MACE-MPA-0 (machine-learned potential) predicts that anti-La2O3-type Mg3N2 (-1.5% (11-20) biaxial strain) has a mean atomic volume of 11.4 Å3/atom.